Relaxed structures from a DFT study of an O vacancy near the interface of SiO2 on the polar faces of Al0.25Ga0.75N

They can include metastable forms and reference structures, such as a clean host or a free molecule. Learned potentials proposed many of the starting structures, and made any amorphous part.

A periodic cell (Al20Ga59H6N75O72Si33), relaxed in HSE06:
265
Lattice="11.4786 0 0 -0.4415 11.4701 0 0.8757 -0.6175 24.9292" pbc="T T T"
N 2.291 8.844 0.413
N 8.516 7.213 0.496
N 4.623 11.068 0.611
N 9.431 4.184 0.693
N 6.26 4.918 0.749
N 3.328 5.775 0.739
N 0.181 6.473 0.733
N 5.444 7.936 0.761
N 7.8 10.341 0.848
N 1.902 0.439 0.874
N 10.387 1.157 0.932
N 7.241 1.918 0.862
N 1.06 3.422 0.853
N 10.774 9.602 0.855
N 4.163 2.721 0.965
Ga 8.05 5.434 1.249
Ga 10.313 7.746 1.244
Ga 4.102 9.304 1.22
Ga 6.802 0.1 1.347
Ga 3.765 0.874 1.33
Ga 11.177 4.725 1.346
Ga 1.935 7.053 1.282
Ga 7.234 8.534 1.322
Al 1.071 10.089 1.299
Ga 9.027 2.418 1.405
Ga 2.82 4.014 1.407
Al 5.047 6.186 1.427
Al 9.498 10.882 1.441
Al 0.608 1.68 1.464
Ga 5.937 3.196 1.5
N 8.052 5.471 3.243
N 10.289 7.745 3.221
N 4.114 9.244 3.229
N 1.12 10.004 3.207
N 6.788 0.107 3.3
N 3.742 0.878 3.296
N 0.641 1.666 3.325
N 8.988 2.426 3.348
N 11.187 4.712 3.291
N 5.026 6.23 3.314
N 1.987 7.037 3.269
N 7.178 8.507 3.271
N 9.459 10.818 3.313
N 5.93 3.226 3.414
N 2.825 4.023 3.351
Ga 1.966 0.351 3.88
Ga 10.338 1.146 3.929
Ga 4.139 2.682 3.942
Ga 1.05 3.46 3.943
Ga 9.408 4.231 3.924
Al 6.343 4.991 3.933
Al 3.275 5.768 3.918
Ga 0.178 6.504 3.88
Ga 8.529 7.242 3.899
Al 5.439 8.009 3.87
Al 2.398 8.778 3.895
Ga 10.795 9.523 3.865
Ga 7.674 10.296 3.919
Ga 4.588 11.038 3.918
Ga 7.225 1.89 3.967
N 1.95 0.357 5.823
N 6.342 4.987 5.825
N 3.244 5.772 5.819
N 5.428 8.044 5.782
N 2.415 8.757 5.819
N 10.788 9.53 5.812
N 10.332 1.13 5.863
N 7.204 1.854 5.902
N 4.127 2.668 5.883
N 1.009 3.461 5.875
N 9.455 4.23 5.871
N 0.197 6.469 5.853
N 8.537 7.262 5.852
N 7.636 10.327 5.875
N 4.611 11.025 5.884
Al 1.939 6.998 6.424
Ga 9.444 10.798 6.446
Al 6.777 0.102 6.482
Ga 3.712 0.858 6.474
Ga 0.629 1.64 6.468
Ga 8.994 2.413 6.454
Ga 5.909 3.201 6.487
Ga 2.793 3.974 6.455
Al 11.197 4.712 6.45
Ga 8.095 5.479 6.518
Ga 5.025 6.264 6.498
Ga 10.316 7.761 6.459
Ga 7.187 8.523 6.495
Al 4.156 9.271 6.45
Ga 1.067 10.051 6.455
N 11.194 4.678 8.335
N 1.939 6.973 8.328
N 6.77 0.118 8.378
N 3.683 0.897 8.429
N 0.66 1.589 8.412
N 8.987 2.395 8.372
N 5.876 3.238 8.441
N 2.82 3.93 8.389
N 10.288 7.782 8.406
N 4.19 9.243 8.363
N 1.077 10.108 8.42
N 9.449 10.778 8.382
N 8.046 5.455 8.469
N 5.072 6.258 8.492
N 7.145 8.492 8.46
Al 4.126 2.687 8.936
Ga 0.126 6.473 8.936
Ga 2.393 8.775 8.908
Al 1.967 0.383 9.044
Ga 10.32 1.113 8.966
Ga 7.218 1.919 9.017
Ga 1.042 3.401 9.032
Ga 9.426 4.175 9.012
Ga 3.289 5.695 9.024
Ga 7.668 10.293 8.996
Ga 4.57 11.053 9.021
Al 6.329 4.962 9.131
Ga 8.524 7.25 9.101
Al 5.433 8.018 9.146
Ga 10.787 9.549 9.071
N 4.093 2.732 10.772
N 2.367 8.698 10.842
N 10.307 1.123 10.868
N 9.44 4.111 10.922
N 0.164 6.493 10.861
N 7.701 10.297 10.913
N 2.001 0.396 10.997
N 7.26 1.919 10.968
N 0.997 3.316 10.977
N 3.211 5.731 11.007
N 8.543 7.246 11.042
N 4.536 11.027 11.007
N 6.318 4.936 11.094
N 5.349 8.082 11.139
N 10.834 9.585 11.07
Al 1.885 6.963 11.159
Ga 6.798 0.116 11.512
Ga 3.813 1.007 11.501
Al 9.028 2.374 11.541
Ga 11.203 4.678 11.518
Ga 9.439 10.838 11.53
Al 0.553 1.545 11.55
Ga 5.825 3.084 11.566
Ga 2.754 3.9 11.637
Ga 1.182 10.057 11.554
Ga 8.165 5.409 11.655
Ga 10.34 7.744 11.734
Ga 7.224 8.545 11.673
Al 3.949 9.338 11.65
Ga 4.976 6.22 11.797
O 5.062 1.958 13.018
O 2.698 9.709 13.11
O 11.709 0.946 13.162
O 9.313 2.132 13.232
H 2.81 3.792 13.16
O 6.929 -0.076 13.282
O 11.363 5.136 13.259
H 10.545 7.852 13.254
O 8.676 5.23 13.374
O 7.525 8.916 13.441
O 4.965 6.041 13.626
O 9.076 11.039 13.71
Si 10.292 1.076 13.937
Si 7.494 10.406 14.025
Si 10.061 5.218 14.187
Si 5.18 2.226 14.634
O 3.24 7.656 14.656
Si 2.992 9.239 14.687
O 6.35 3.37 14.781
O 4.383 9.989 14.947
Si 4.12 6.323 14.967
O 3.698 2.661 15.116
O 10.148 3.987 15.225
O 2.99 5.18 15.231
O 10.056 6.529 15.173
O 10.614 1.439 15.475
O 6.918 10.465 15.547
O 5.573 0.969 15.557
O 1.135 3.207 15.686
Si 2.674 3.701 15.805
O 1.849 9.516 15.801
O 7.72 5.549 15.892
Si 5.369 10.876 15.865
Si 11.048 2.927 16.007
Si 7.095 4.034 16.069
O 5.017 6.53 16.344
Si 8.911 6.629 16.288
O 8.601 8.224 16.533
O 10.883 9.621 16.644
O 8.118 2.976 16.733
Si 0.933 9.346 17.144
O 5.907 4.223 17.155
O 2.98 3.721 17.368
Si 9.439 9.352 17.355
O 4.921 10.513 17.367
O 10.597 3.012 17.573
O 8.573 10.697 17.644
Si 5.557 5.713 17.673
O 9.428 6.134 17.741
O 1.026 7.877 17.876
Si 9.043 2.924 18.073
O 1.414 10.475 18.225
O 6.884 6.229 18.505
Si 3.095 4.541 18.73
O 4.351 5.569 18.73
O 9.854 8.875 18.849
O 8.835 1.547 18.867
O 1.776 5.462 18.92
Si 8.4 5.734 18.926
Si 4.923 10.939 18.925
Si 8.448 -0.005 18.976
O 4.473 0.816 19.1
O 8.557 4.122 19.066
O 6.883 -0.139 19.229
Si 1.344 6.991 19.224
Si 1.679 -0.454 19.756
O 3.338 3.357 19.789
O 4.431 9.657 19.819
O 2.607 7.711 19.922
O 2.122 1.078 20.007
Si 3.59 1.789 20.069
Si 9.944 9.807 20.18
O 11.178 10.833 20.167
O 8.891 6.454 20.282
O 11.561 6.842 20.253
O 8.658 10.757 20.28
Si 3.232 8.981 20.691
O 2.098 10.123 20.786
Si 10.173 7.091 21.045
O 10.041 8.683 21.312
O 4.399 1.869 21.458
O 5.741 -0.285 22.172
O 3.527 8.441 22.213
Si 5.281 1.184 22.605
O 10.082 6.457 22.563
O 5.352 4.28 23.208
O 6.474 2.009 23.325
O 11.584 4.322 23.339
O 2.946 5.378 23.266
O 5.9 8.503 23.268
O 10.27 1.974 23.369
O 8.834 4.137 23.405
O 7.415 6.241 23.438
O 1.276 7.528 23.365
O 1.562 0.937 23.539
Si 2.584 8.429 23.547
O 8.682 8.343 23.556
O 2.114 9.977 23.606
Ga 5.979 10.274 23.556
O 10.314 10.383 23.613
O 7.705 10.848 23.569
Ga 7.037 3.793 23.699
Ga 1.205 5.718 23.701
Si 8.954 6.764 23.687
O 4.14 0.793 23.763
Si 10.273 3.511 23.805
Ga 11.295 0.613 23.883
Si 4.416 5.384 23.872
Si 6.06 7.082 23.924
Si 8.858 9.86 24.006
Si 2.759 0.032 24.054
H 8.065 1.285 24.768
H 1.931 2.751 24.761
H 11.597 9.046 24.762
H 5.121 2.136 24.882

A periodic cell (Al40Ga118H12N150O145Si66, charge +2), relaxed in HSE06:
531
Lattice="11.0371 11.4701 0 -11.9201 11.4701 0 0.8757 -0.6175 24.9292" pbc="T T T"
N 2.285 8.804 0.369
N -2.98 7.185 0.476
N -9.142 8.85 0.451
N -3.359 18.559 0.484
N 5.548 7.936 0.637
N 4.6 11.03 0.571
N -6.847 11.095 0.593
N -2.083 4.127 0.666
N 3.278 5.754 0.671
N 0.116 6.438 0.689
N -6.037 7.944 0.686
N -2.465 15.621 0.743
N 5.814 16.345 0.726
N -5.66 16.394 0.71
N 2.89 17.184 0.711
N -0.216 17.911 0.722
N 1.032 3.393 0.83
N -0.719 9.572 0.839
N -3.683 10.335 0.845
N 6.78 13.336 0.85
N -1.144 21.02 0.838
N -1.105 1.097 0.905
N 7.797 10.289 0.859
N -10.02 11.898 0.863
N 1.436 11.884 0.853
N -1.547 12.613 0.925
N -4.679 13.401 0.866
N 3.712 14.148 0.947
N 0.623 14.863 0.864
N -7.779 14.186 0.952
Ga -3.443 5.399 1.236
Ga -1.21 7.729 1.249
Ga -7.358 9.315 1.224
Ga 4.106 9.264 1.159
Ga -1.559 19.164 1.248
Ga -0.349 4.685 1.332
Al 5.054 6.216 1.339
Ga 1.841 7.064 1.267
Ga -4.251 8.521 1.311
Al -10.401 10.067 1.278
Al 1.055 10.07 1.277
Ga 6.336 11.527 1.346
Ga -8.168 12.324 1.34
Ga 3.299 12.31 1.317
Ga -3.848 16.848 1.349
Ga 1.539 18.511 1.285
Ga 7.337 8.472 1.369
Al 9.501 10.833 1.441
Al -1.984 10.863 1.445
Ga -5.113 11.57 1.357
Ga 8.568 13.832 1.392
Ga 2.382 15.442 1.429
Ga -0.698 16.178 1.389
Al 4.609 17.641 1.369
Al 0.585 1.64 1.45
Ga 2.768 3.938 1.456
Al 0.157 13.128 1.465
Ga -2.89 13.853 1.452
Ga 5.484 14.628 1.496
Ga -5.999 14.654 1.481
N -3.432 5.449 3.223
N 5.012 6.222 3.229
N 1.968 7.011 3.221
N -1.2 7.724 3.21
N -7.354 9.238 3.217
N 4.12 9.201 3.169
N 1.116 9.978 3.181
N -1.624 19.182 3.215
N 0.676 21.457 3.193
N 0.63 1.645 3.307
N -0.307 4.688 3.268
N -4.306 8.492 3.252
N 7.196 8.463 3.278
N -2.021 10.8 3.309
N 9.457 10.784 3.306
N 6.339 11.54 3.287
N -5.134 11.572 3.299
N -8.184 12.336 3.291
N 3.295 12.316 3.277
N 0.195 13.114 3.322
N 8.54 13.862 3.33
N -0.728 16.165 3.312
N -3.874 16.91 3.277
N 4.585 17.69 3.268
N 1.558 18.488 3.261
N 2.81 4.008 3.351
N -2.932 13.878 3.372
N -6 14.691 3.387
N 5.483 14.669 3.402
N 2.387 15.468 3.358
Ga 1.022 3.435 3.947
Ga -2.088 4.201 3.916
Al 3.266 5.76 3.898
Ga 0.156 6.477 3.876
Ga -2.963 7.22 3.895
Al -6.041 7.991 3.865
Al 5.438 7.986 3.859
Al -9.075 8.766 3.887
Al 2.396 8.757 3.866
Ga -0.687 9.502 3.864
Ga -3.808 10.28 3.92
Ga 7.675 10.275 3.926
Ga -6.89 11.026 3.925
Ga 4.579 11.006 3.905
Ga -9.964 11.801 3.88
Ga 1.519 11.796 3.878
Ga -1.579 12.59 3.948
Ga 9.889 12.588 3.929
Ga 3.697 14.12 3.947
Al -5.6 16.449 3.934
Al 5.892 16.443 3.915
Al 2.845 17.219 3.915
Ga -0.244 17.956 3.898
Ga -3.37 18.685 3.933
Ga -1.118 20.97 3.869
Ga 6.776 13.333 3.962
Ga -4.703 13.352 3.978
Ga -7.783 14.131 3.951
Ga 0.616 14.903 3.96
Ga -2.499 15.672 3.96
N 3.242 5.761 5.789
N 0.193 6.45 5.835
N -2.947 7.246 5.84
N -6.053 8.028 5.771
N 5.426 8.024 5.761
N 2.415 8.736 5.785
N -0.692 9.512 5.803
N -9.974 11.813 5.816
N 1.506 11.807 5.814
N -5.59 16.449 5.814
N 5.895 16.441 5.806
N 2.806 17.226 5.811
N 1.975 20.213 5.807
N -1.132 20.981 5.809
N 1.002 3.445 5.866
N -2.03 4.21 5.857
N -3.845 10.313 5.869
N 7.634 10.306 5.87
N -6.871 11.014 5.88
N 4.606 11 5.864
N -1.589 12.583 5.871
N 9.887 12.58 5.855
N -4.723 13.317 5.903
N 6.758 13.302 5.891
N -7.797 14.127 5.877
N 3.683 14.115 5.878
N 0.568 14.912 5.882
N -2.465 15.686 5.888
N -0.239 17.924 5.858
N -3.379 18.713 5.863
Al -0.291 4.695 6.449
Al 1.934 6.984 6.413
Al 4.151 9.251 6.443
Al 1.505 18.455 6.429
Ga 0.623 1.621 6.473
Ga 2.786 3.964 6.452
Ga -3.391 5.462 6.513
Ga 5.016 6.252 6.504
Ga -1.169 7.745 6.457
Ga -4.295 8.509 6.496
Ga 7.184 8.506 6.501
Al -7.324 9.256 6.451
Ga 1.066 10.031 6.451
Ga -2.037 10.779 6.453
Ga 9.444 10.779 6.452
Al -5.145 11.56 6.486
Al 6.33 11.554 6.481
Ga -8.214 12.314 6.479
Ga 3.267 12.307 6.475
Ga 0.189 13.091 6.481
Ga -2.928 13.866 6.469
Ga 8.547 13.864 6.454
Ga -6.017 14.662 6.497
Ga 5.466 14.655 6.484
Ga 2.355 15.429 6.46
Al -0.719 16.167 6.467
Ga -3.832 16.932 6.532
Ga 4.584 17.718 6.501
Ga -1.597 19.216 6.477
Ga 0.627 21.504 6.459
N -0.29 4.667 8.326
N 1.936 6.961 8.307
N -0.727 16.138 8.344
N 1.499 18.434 8.326
N 0.655 1.578 8.408
N 2.815 3.922 8.38
N -1.194 7.771 8.397
N -7.291 9.234 8.359
N 4.186 9.229 8.35
N -10.403 10.095 8.417
N 1.075 10.093 8.409
N -2.031 10.766 8.381
N 9.448 10.765 8.381
N -5.152 11.579 8.376
N 6.324 11.575 8.371
N -8.242 12.359 8.426
N 3.239 12.352 8.423
N 0.219 13.046 8.417
N -2.934 13.855 8.379
N 8.541 13.853 8.367
N -6.049 14.701 8.441
N 5.432 14.697 8.433
N 2.378 15.389 8.389
N -1.631 19.242 8.414
N -3.437 5.443 8.46
N -6.408 6.247 8.489
N 5.066 6.247 8.486
N -4.336 8.483 8.454
N 7.141 8.481 8.456
N -3.879 16.914 8.473
Ga 0.125 6.462 8.932
Ga 2.389 8.759 8.906
Al -7.799 14.149 8.938
Al 3.683 14.144 8.937
Ga -0.311 17.933 8.949
Ga 1.951 20.233 8.918
Ga 1.036 3.391 9.033
Ga -2.058 4.164 9.012
Ga 3.281 5.687 9.026
Ga -3.812 10.282 9.001
Ga 7.666 10.283 9
Ga -6.91 11.043 9.021
Ga 4.567 11.039 9.023
Al -9.958 11.841 9.046
Al 1.525 11.837 9.049
Ga -1.601 12.569 8.975
Ga 9.873 12.571 8.97
Ga -4.705 13.379 9.023
Ga 6.771 13.378 9.019
Ga 0.601 14.859 9.043
Ga -2.495 15.636 9.026
Ga 2.846 17.155 9.031
Ga -2.958 7.239 9.1
Al -6.047 8.009 9.147
Al 5.429 8.008 9.148
Ga -0.692 9.536 9.075
Al -5.595 16.424 9.14
Al 5.885 16.421 9.133
Ga -3.397 18.711 9.109
Ga -1.132 21.01 9.085
N 2.365 8.685 10.834
N -7.831 14.198 10.771
N 3.65 14.192 10.769
N -2.042 4.104 10.919
N 0.161 6.485 10.852
N -3.778 10.291 10.914
N 7.7 10.291 10.913
N -1.615 12.585 10.872
N 9.861 12.586 10.868
N -2.483 15.577 10.933
N -0.277 17.958 10.869
N 1.925 20.16 10.851
N 0.993 3.31 10.974
N 3.207 5.725 11.003
N -2.939 7.24 11.037
N -6.944 11.025 11.004
N 4.534 11.019 11.006
N -9.925 11.86 10.992
N 1.558 11.855 10.998
N -4.662 13.385 10.966
N 6.814 13.383 10.966
N 0.554 14.778 10.985
N 2.769 17.193 11.008
N -3.379 18.714 11.043
N -6.13 8.081 11.133
N 5.348 8.077 11.132
N -0.644 9.578 11.068
N -5.605 16.404 11.096
N 5.874 16.4 11.093
N -1.085 21.051 11.078
Al 1.879 6.954 11.167
Al 1.444 18.425 11.178
Al 0.549 1.539 11.55
Ga -0.281 4.673 11.518
Ga -2.04 10.83 11.541
Ga 9.438 10.832 11.543
Ga -5.122 11.582 11.512
Ga 6.355 11.579 11.511
Ga -8.115 12.471 11.486
Ga 3.368 12.47 11.504
Al -2.894 13.837 11.545
Al 8.583 13.839 11.543
Ga -0.718 16.142 11.531
Ga 2.75 3.894 11.64
Al 3.945 9.329 11.644
Ga 1.183 10.045 11.566
Ga -10.294 10.053 11.575
Al 0.111 13.005 11.557
Ga 5.379 14.549 11.574
Ga -6.095 14.553 11.571
Ga 2.314 15.36 11.642
Ga -3.316 5.405 11.656
Ga -1.142 7.736 11.731
Ga -4.255 8.54 11.676
Ga 7.222 8.542 11.678
Al -7.529 9.337 11.65
Ga -3.758 16.879 11.665
Ga -1.582 19.209 11.742
Ga 4.973 6.219 11.799
Ga 4.535 17.69 11.796
O 4.606 13.448 13.029
O -6.83 13.467 13.021
O -8.798 9.74 13.108
O 2.674 9.696 13.095
O 0.231 0.938 13.161
H 2.801 3.797 13.163
H -0.933 7.849 13.249
O -0.215 12.404 13.166
O -2.61 13.598 13.234
O 8.877 13.606 13.232
H 2.375 15.251 13.165
O -0.111 5.154 13.252
O -5.002 11.383 13.279
O 6.489 11.405 13.28
O -0.56 16.62 13.266
H -1.384 19.322 13.263
O -2.797 5.239 13.372
O -3.954 8.91 13.443
O 7.52 8.922 13.443
O -3.247 16.739 13.386
O 4.96 6.072 13.627
O 4.522 17.554 13.623
O -2.409 11.037 13.712
O 9.075 11.043 13.714
Si -1.631 12.544 13.943
Si 9.854 12.551 13.941
Si -3.991 10.402 14.026
Si 7.489 10.413 14.027
Si -1.411 5.236 14.185
Si -1.86 16.708 14.196
Si -6.722 13.74 14.634
Si 4.737 13.736 14.643
O 3.265 7.697 14.701
Si -8.499 9.28 14.691
Si 2.982 9.273 14.685
O 2.788 19.168 14.653
O -5.556 14.883 14.807
O 5.901 14.887 14.763
O 4.353 10.067 14.91
Si 4.133 6.351 14.98
O -7.112 10.035 14.95
Si 3.669 17.834 14.96
O -8.21 14.164 15.106
O -1.318 4.005 15.221
O 2.995 5.213 15.237
O -1.42 6.55 15.169
O 3.268 14.173 15.159
O -1.788 15.461 15.217
O 2.54 16.688 15.205
O -1.847 18.008 15.2
O -0.853 1.454 15.474
O -4.57 10.471 15.546
O 6.903 10.472 15.545
O -6.322 12.481 15.547
O -1.305 12.92 15.477
O 5.158 12.486 15.563
O 0.692 14.698 15.648
O 1.146 3.228 15.696
Si 2.684 3.727 15.799
O -9.634 9.564 15.812
O 1.828 9.564 15.784
Si 5.36 10.915 15.845
Si 2.218 15.219 15.801
O -3.768 5.592 15.883
Si -6.11 10.918 15.854
O -4.174 17.028 15.938
Si -0.422 2.945 16.006
Si -0.866 14.413 15.992
Si -4.806 15.515 16.105
Si 6.643 15.548 16.053
O 5.049 6.536 16.349
O -6.477 6.571 16.34
Si -2.572 6.664 16.277
Si -2.989 18.116 16.317
O -2.884 8.259 16.514
O 8.605 8.238 16.553
O -0.623 9.681 16.627
O 7.67 14.491 16.712
O -1.041 21.104 16.672
O -3.788 14.447 16.766
Si 0.905 9.403 17.12
O 5.454 15.733 17.142
O -5.986 15.707 17.201
Si 0.495 20.86 17.158
Si -2.06 9.391 17.34
O 4.892 10.541 17.34
O 3.014 3.742 17.36
Si 9.432 9.373 17.372
O -6.569 10.602 17.365
O 2.459 15.294 17.375
O -0.887 3.033 17.568
O -2.932 10.729 17.646
O 8.566 10.72 17.646
O -1.292 14.52 17.564
Si 5.579 5.735 17.691
O -2.06 6.176 17.736
Si 5.108 17.224 17.664
O -2.469 17.646 17.782
O 0.992 7.934 17.851
O 0.634 19.404 17.905
Si -2.447 2.962 18.051
Si -2.836 14.414 18.085
O -10.094 10.527 18.246
O 1.384 10.524 18.212
O 6.902 6.243 18.547
O -4.602 6.267 18.497
Si 3.086 4.604 18.697
O 4.355 5.615 18.733
Si 2.643 16.076 18.749
O 3.91 17.087 18.732
O 1.761 5.521 18.84
O -1.637 8.902 18.832
O 8.359 13.056 18.843
Si -3.091 5.765 18.914
Si 4.897 10.971 18.893
Si -6.555 11.068 18.906
O -2.991 13.043 18.903
O -2.092 20.379 18.882
Si -3.469 11.513 18.977
Si 7.98 11.506 18.956
O 1.356 17.021 19.034
Si -3.5 17.217 18.95
O -2.929 4.155 19.052
O 4.006 12.317 19.082
O -7.48 12.393 19.11
O -3.329 15.608 19.086
Si 1.317 7.034 19.178
O 6.416 11.351 19.209
O -5.045 11.497 19.202
Si 0.945 18.564 19.277
Si 1.201 11.061 19.741
O 3.276 3.448 19.8
O 4.4 9.687 19.785
O -7.011 9.792 19.82
Si -10.27 11.078 19.768
O 2.899 14.864 19.777
O 2.572 7.748 19.9
O 2.037 1.166 19.956
O 1.649 12.592 19.994
Si -8.419 13.344 20.04
Si 3.123 13.292 20.046
O 2.186 19.308 19.997
O 0.073 6.851 20.228
Si -1.559 9.824 20.168
Si 9.896 9.851 20.205
O 11.177 10.816 20.244
O -0.335 10.868 20.164
O -2.601 6.47 20.285
O -2.865 10.75 20.277
O 8.637 10.833 20.279
O -3.001 17.897 20.339
O -0.345 18.474 20.284
Si 3.198 9.023 20.651
Si -8.198 9.13 20.704
O 2.07 10.167 20.772
O -9.332 10.275 20.81
Si -1.309 7.105 21.02
Si -1.747 18.636 21.05
O -1.438 8.694 21.298
O 3.924 13.35 21.447
O -2.033 20.198 21.358
O -7.677 13.422 21.478
O 5.24 11.152 22.108
O 3.496 8.48 22.181
O -7.798 8.693 22.227
O -6.01 11.432 22.161
O -1.366 6.457 22.557
Si 4.788 12.62 22.568
Si -6.724 12.784 22.578
O -1.719 18.017 22.588
O 5.368 4.884 23.113
O 2.673 4.969 23.224
O 5.774 8.449 23.208
O -5.326 8.691 23.195
O 4.962 15.682 23.205
O 0.009 4.22 23.275
O 1.338 7.419 23.298
O 6.003 13.378 23.326
O -5.692 13.841 23.299
O -0.345 15.781 23.339
O 2.381 16.171 23.326
O -4.441 17.597 23.328
O 1.176 18.806 23.254
O -1.275 1.856 23.385
O -2.691 4.053 23.352
O -4.057 6.295 23.386
O -1.755 13.467 23.404
O 1.521 0.834 23.503
Si 2.559 8.422 23.506
Ga 5.885 10.277 23.516
Ga -5.45 10.432 23.542
O 1.076 12.409 23.53
O -2.935 15.863 23.513
O 4.267 18.103 23.541
O -2.722 8.364 23.558
O 2.015 9.941 23.612
O 10.243 10.246 23.607
O -1.143 10.388 23.605
O 7.638 10.775 23.564
O -3.701 10.956 23.61
Si 2.325 19.866 23.552
Ga 0.992 5.668 23.661
Si -2.51 6.781 23.668
O 8.36 8.232 23.669
O -9.407 9.878 23.682
O -7.806 12.219 23.723
O 3.657 12.201 23.728
Ga 6.596 15.144 23.7
Ga -4.989 15.516 23.716
Ga 0.867 17.074 23.706
Si -2.805 17.594 23.679
Si -1.276 3.406 23.78
Si -5.304 7.27 23.839
Si 3.823 16.558 23.839
Ga -0.222 0.498 23.859
Si 4.049 5 23.904
Si 6.854 7.546 23.874
Ga -0.668 12.096 23.879
Si -1.566 14.96 23.899
Si 8.779 9.79 24.025
Si -2.604 9.884 24.009
Si -9.183 11.433 24.037
Si 2.261 11.478 24.033
H 1.9 2.718 24.738
H 0.086 9.04 24.749
H -0.322 20.479 24.747
H -3.79 12.745 24.774
H 7.602 12.701 24.756
H 1.519 14.235 24.77
H -6.819 13.587 24.869
H 4.67 13.562 24.863
